{"compound": "adsorbate-free Rh (111) facet", "system": "Cl atom (in Cl4Ta; bonded to Ta, and to Rh of the surface; one of 3 alike) of the adsorbed product of the step TaCl5 → TaCl4* + Cl*, adsorbed at an areal density of 1.01/nm²", "method": "PBEsol ΔSCF on r²SCAN+rVV10 geometries", "remark": "not checked against measurements; the product may have lower forms", "ΔEB(Cl 2p3/2) + Φ(adsorbate-free surface), relative to the average over 5 Cl bonded to Ta in gaseous TaCl5 [eV]": -2.05}
{"compound": "HF-modified Ge(100) (0.8 HF nm⁻² added to the bare p(2×2) buckled-dimer surface)", "system": "recoil ejection of F from the surface, 5.239 eV F recoil perpendicular to and away from the surface, outermost site, 1 F–Ge surface bond, cell area 1.28 nm², 0 K, one run", "method": "r²SCAN molecular dynamics", "net potential-energy increase ΔEp after 7.73 fs [eV]": 1.26, "net potential-energy increase ΔEp after 16.61 fs [eV]": 2.55, "net potential-energy increase ΔEp after 27.11 fs [eV]": 3.40, "net potential-energy increase ΔEp after 40.61 fs [eV]": 3.84, "net potential-energy increase ΔEp after 55.61 fs [eV]": 4.10}
{"compound": "LiF(100) surface", "system": "reaction Li(CH3COO)* → Li vacancy + Li(CH3COO)(g) at a top Li atom (originally bonded to 5 F), 1.18 nm^2 surface supercell", "method": "r²SCAN+rVV10", "remark": "not checked against measurements", "E_des of the etch product [eV]": 3.21}
{"compound": "amorphous multicomponent oxide with In, Ga and Zn cations in a mole ratio of 5:1:6", "system": "Zn atom (bonded to 4 O and 1 H; to 5 O without the defect; 1.68 Å from the defect) at an O vacancy with one H 2.5 Å away (charge -1; as H on metal; the missing O was bonded to 2 In and 2 Zn; the metals nearest to the vacant site are In at 1.6 Å, In at 1.9 Å, In at 2.5 Å, Zn at 2.5 Å and Zn at 2.8 Å)", "method": "r2SCAN", "remark": "not checked against measurements; a learned potential made the glass; it may ionize in a larger cell; metals trap two of the electrons, and in HSE06 such forms are almost never as stable as charge +1; includes a lasting rearrangement of the glass; without the cell's charged background, about 0.2 eV higher per unit of positive charge; with the core hole its sign may differ", "initial-state contribution to the Zn 1s binding energy shift from the average over Zn atoms in the defect-free film [eV]": 0.02, "initial-state Zn 1s core-level binding energy shift relative to the same atom in the defect-free structure [eV]": 0.22}
{"compound": "HfS2 (P-3m1) with Br replacing 5.56% of the S atoms, i.e. 1.7×10²¹ Br atoms per cm³", "system": "bulk layered structure, periodically repeated neutral impurities, r2SCAN+rVV10 lattice of the pure host, spin-orbit coupling not included", "method": "HSE06 on r²SCAN+rVV10 geometries", "remark": "not checked against measurements; unreliable, as the coarse k-mesh may polarize the carriers falsely", "exchange splitting of the valence band maximum (minority minus majority spin) [eV]": 0.020, "conduction band edge spin splitting (minority minus majority) [eV]": 0.179}
{"compound": "Ga–P bond oxidation in Ga(OH)2(H2O)-PH2 (GaP cluster model) by aqueous Cl2", "system": "3 extra explicit H2O, [etchant] = 1 M, multistep oxidation pathway", "method": "ωB97M-V/SMD//B3LYP-D4", "remark": "this method missed its lab check; no saddle was found, so a constrained structure stands in for it; includes the metal's uptake of water; the metal may hold too few waters", "electronic energy of the first transition state relative to the separated reactants (P-Cl forms and Cl-Cl breaks) [kJ/mol]": -62.0}
{"compound": "bixbyite In2O3", "system": "gold-for-indium substitution (Au(In)), charge +1, spin 1/2, on the In site with 6 O at a mean 2.18 Å, about Ci symmetry, nucleus: In with 6 O at 2.12 to 2.27 Å, 3.38 Å from the atom with the most spin, mean of 2 alike", "method": "HSE06", "remark": "this charge is never the stable one; the isotropic part lacks core polarization", "indium-115 isotropic HFC constant [MHz]": -48.2, "anisotropic ¹¹⁵In hyperfine interaction constant b (A∥ = a + 2b) [MHz]": 1.12}
{"compound": "Ca/Zr co-doped SrTiO3 perovskite (4 Ca replacing Sr and 4 Zr replacing Ti per 8 f.u.)", "system": "space group P1, single quasi-random configuration, relaxed stress-free cell, referred to pseudocubic axes a ≤ b ≤ c", "method": "PBEsol", "remark": "the same calculation in r2SCAN+rVV10 missed its lab check; the perovskite cell's tilts and polarity may come from its cation order; the cell is polar, so this may be a frozen ferroelectric's response; omits the quantum motion that keeps real SrTiO3 non-polar", "ω_soft (E ∥ a) [cm⁻¹]": 86, "frequency of the soft mode polarized along b [cm⁻¹]": 101, "c-axis soft-mode frequency [cm⁻¹]": 101, "soft-mode fraction of the ionic dielectric constant along a": 0.17, "fractional soft-mode contribution to ε_ion along b": 0.15, "fraction of the c-axis ionic permittivity due to the soft mode": 0.15}